Calculated properties

Formula  Space group  System  Theory  Remark  Result
the gas-phase dissociation CoCp(CO)(NMe3)⁻ (in loosely held pieces) → CoCp(NMe3)⁻ (as loosely held pieces) + CO  -  -  ωB97M-V//ωB97X-D3(BJ)  not checked against measurements; spin-contaminated  dissociation energy at 0 K 2.05 eV
RuAl  Pm-3m  random distribution of Ge on the Al sublattice, defect-to-lattice-site ratio 11.8:100, corresponding to 24% of the aluminum positions  GGA-PBEsol  -  d_min(Ge–Ge) 3.00 angstrom; closest Ge···Al contact 2.92 angstrom; closest Ge···Ru contact 2.49 angstrom; d_min(Al–Al) 2.89 angstrom; closest Al···Ru contact 2.52 angstrom; d_min(Ru–Ru) 2.87 angstrom
gaseous Mo(CO)3(NH3)  -  name: amminetricarbonylmolybdenum  G0W0@ωB97X-D3(BJ)//ωB97X-D3(BJ)  not checked against measurements  electron binding energy of occupied level 7, numbered downward from the highest with degenerate levels taken together 14.4 eV; electron binding energy of occupied level 8, numbered downward from the highest with degenerate levels taken together 14.8 eV; electron binding energy of occupied level 9, numbered downward from the highest with degenerate levels taken together 17.2 eV; electron binding energy of occupied level 10, numbered downward from the highest with degenerate levels taken together 17.7 eV; electron binding energy of occupied level 11, numbered downward from the highest with degenerate levels taken together 18.7 eV; electron binding energy of occupied level 12, numbered downward from the highest with degenerate levels taken together 29.8 eV
reaction of adsorbed cyclo[C(CHCH2)CHCHCHCH] with adsorbed O to adsorbed cyclo[C(CHCH)CHCHCHCH] and OH on Rh(100)  -  -  harmonic transition-state theory on RPBE//rev-vdW-DF2  -  log₁₀(k1/s⁻¹), forward step, per site with θ = 1 for each adsorbed reactant, T = 200 °C -0.1; log₁₀(k1/s⁻¹), forward step, per site with θ = 1 for each adsorbed reactant, T = 300 °C 2.1; log₁₀(k1/s⁻¹), forward step, per site with θ = 1 for each adsorbed reactant, T = 400 °C 3.7; log10 kb (s⁻¹ per site, unit coverages) at 300 °C 2.3
HF-induced splitting of the Si–N bond in a water-solvated silicon nitride cluster (SiF3-N(SiH3)2)  -  2 added explicit waters, c(etchant) = 1 mol/L, along the associative path  B3LYP-D4/C-PCM  this method missed its lab check; ωB97M-V's Si-N barriers are far below those from measured etch rates  rise in G at 25 °C evaluated between the same two points as the ωB97M-V barrier 40.3 kJ mol⁻¹
low-density a-InGaZnO4 (ρ = 5.53 g/cm³)  -  O atom (neighbours Ga at 1.76 Å (which has 4 O), Ga at 1.79 Å (4 O)), quenched sample no. 5, free of defects, convolved with a 1 eV broadening function, energies calibrated on the observed peak of ZnO  LAK with a full core hole on r²SCAN geometries  not checked against measurements; a learned potential made the glass  O K-edge absorption cross section at the 1st of 2 peaks 1.07 Mb; σ_abs at O K-edge peak 2 of 2 0.39 Mb
H-modified Mo(110) (21.5 H nm⁻² added to the bare surface)  -  recoil ejection of MoH from the surface, outward kick normal to the surface on all of MoH including shared ligands, 10 Mo-Mo, 3 Mo-H, 1 H-Mo bonds to the surface, Mo 1.17 Å below the highest atom, A = 0.84 nm², T = 0 K  r2SCAN meta-GGA  this method missed its lab check on differences between elements' cohesive energies  rigid separation energy of neutral MoH from the surface (no atoms relaxed) 9.06 eV
clean Ag(111) surface  -  band of the rock of CH3 bonded to N (the highest in wavenumber of 3 such; one mode per cell) at the reacting site after the step SiMe3(NMe2) → SiMe3* + NMe2*, 1.2 nm² per periodic cell  GGA-PBEsol  not checked against measurements; the product may have lower forms  infrared intensity per cell for polarization perpendicular to the surface 0.9 km/mol
atomic Nb on a single SnS2 sheet (1T polytype, isolated adatom)  -  -  r²SCAN+rVV10  this method missed its lab check on barriers; a lower route may have been missed  lowest hopping diffusion barrier 1.145 eV
the reaction SiH3Cl* → SiH3* + Cl* on Si-terminated tetragonal WSi2(112) precovered with 6.4 Br per nm²  -  1.24 nm² cell  rev-vdW-DF2  this method missed its lab check on clean surfaces' barriers; the surface itself rearranges; the layer has a lower arrangement that the search missed; the layer rearranges into a higher form than its reference, and a lower one may exist  activation barrier relative to the adsorbed reactant 1.71 eV
Mn diffusion along the coherent interface of Cu(111) with two sheets of h-BN  -  matched at 1:1 surface cells, rotated by 0°, BN strained by 0.7% and 0.7%  rev-vdW-DF2  the same calculation in r2SCAN missed its lab check; an idealized interface  sum of migration energy along [-101] and any defect formation energy 1.49 eV; sum of migration energy along [1-21] and any defect formation energy 1.49 eV; activation energy in the easiest direction minus the bulk value -0.32 eV; lowest grain-boundary diffusion activation energy relative to bulk, including the segregation energy -0.32 eV
amorphous In-Ga oxide (In:Ga = 1:5)  -  Ga atom (neighbours O at 1.86, 1.89 and 1.92 Å; H at 1.56 Å; nearest metal In at 3.12 Å; 1.56 Å from the defect) at an O vacancy holding one H (charge +1; as H on metal; the missing O was bonded to 1 In and 2 Ga; nearest metals Ga at 1.8 Å, In at 2.3 Å, Ga at 3.0 Å, Ga at 3.6 Å and Ga at 3.7 Å)  r2SCAN meta-GGA  not checked against measurements; a learned potential made the glass; includes a lasting rearrangement of the glass; without the cell's charged background, about 0.2 eV higher per unit of positive charge; with the core hole its sign may differ  initial-state Ga 1s core-level binding energy shift relative to the Ga average in the defect-free film 0.16 eV; initial-state chemical shift of the Ga 1s XPS binding energy from the same atom's defect-free value -0.05 eV